With r²SCAN, we obtain for an O atom (bonded to 2 Ga and 1 Zn; 2.91 Å from the defect) at an O vacancy (charge 0; the missing O was bonded to 1 In, 1 Ga and 1 Zn; nearest metals Ga at 1.5 Å, Zn at 1.7 Å, In at 2.1 Å, Ga at 2.8 Å and Ga at 3.3 Å) in amorphous InGaZnO4 of low density (5.53 g/cm³) (remark: not checked against measurements; a learned potential made the glass; with the core hole its sign may differ) an initial-state O 1s core-level shift (CLS) from the mean O binding energy in the defect-free film of 0.16 eV and a change in the atom's initial-state O 1s binding energy on introducing the defect of -0.23 eV.
With r²SCAN, we obtain for an O atom (neighbours In at 2.16 Å (which has 6 O), In at 2.16 Å (6 O), In at 2.22 Å (5 O), In at 2.32 Å (4 O); 3.7 Å from the defect) at an O vacancy (charge 0; the missing O was bonded to 4 In; nearest metals In at 1.7 Å, In at 2.1 Å, In at 2.5 Å, In at 2.6 Å and Ga at 3.8 Å) in amorphous indium gallium oxide with an atomic In:Ga ratio of 1:1 (remark: not checked against measurements; a learned potential made the glass; includes a lasting rearrangement of the glass; with the core hole its sign may differ) an initial-state O 1s core-level shift (CLS) from the mean O binding energy in the defect-free film of 0.16 eV and a change in the atom's initial-state O 1s binding energy on introducing the defect of 0.41 eV.
Calculations on an O atom (bonded to 3 In and 1 Zn; 2.73 Å from the defect) at an O vacancy (charge +2; the missing O was bonded to 3 In; nearest metals In at 2.1 Å, In at 2.6 Å, In at 3.4 Å, In at 3.5 Å and In at 3.5 Å) in amorphous indium zinc oxide with an atomic In:Zn ratio of 2:1 with r²SCAN (remark: not checked against measurements; a learned potential made the glass; without the cell's charged background, about 0.2 eV higher per unit of positive charge; with the core hole its sign may differ) yield an initial-state O 1s core-level shift (CLS) from the mean O binding energy in the defect-free film of 0.70 eV and a change in the atom's initial-state O 1s binding energy on introducing the defect of 0.27 eV.
With r²SCAN, we obtain for an O atom (bonded to 2 In and 1 Ga; to 3 In and 1 Ga without the defect; 2.13 Å from the defect) at an O vacancy (charge 0; the missing O was bonded to 1 In and 2 Ga; nearest metals In at 1.4 Å, Ga at 2.0 Å, Ga at 2.5 Å, Zn at 3.5 Å and Ga at 3.5 Å) in amorphous In-Ga-Zn-O (In:Ga:Zn = 2:3:1) (remark: not checked against measurements; a learned potential made the glass; with the core hole its sign may differ) an initial-state O 1s core-level shift (CLS) from the mean O binding energy in the defect-free film of -0.06 eV and a change in the atom's initial-state O 1s binding energy on introducing the defect of -0.12 eV.